- a-SiO₂ (4.1 OH/nm²), reaction O-[C3H9Si]* + TaCl5 → O-TaCl4* + [C3H9Si]Cl at a full inhibitor layer of (dimethylamino)trimethylsilane (bound by SiMe3(NMe2) + H* → SiC3H9* + C2H7N; 2.8 per nm²), 1.45 nm² supercell: r2SCAN+rVV10 (remark: not checked against measurements; an unconfirmed saddle; one patch of a glass that a learned potential made; the slab has a lower form) E_TS − E(separated reactants) 1.06 eV, E_TS − E_IS, with the adsorbed state as initial state (IS) 1.59 eV
- InGaZnO₄ in the amorphous state, O atom (bonded to 1 In, 2 Ga and 1 Zn; 3.85 Å from the defect) at an O vacancy holding one H (charge +1; as H on metal; the missing O was bonded to 1 In, 1 Ga and 2 Zn; nearest metals Zn at 2.1 Å, Ga at 2.1 Å, In at 2.1 Å, Zn at 2.3 Å and Zn at 3.3 Å): HSE06 on r2SCAN geometries (remark: such values missed their lab check; a learned potential made the glass) ¹⁷O quadrupolar coupling constant C_Q -1.85 MHz